We ran r²SCAN on the (103) surface of Sc3GeS2 (Immm) and found that its WF is 3.4 eV.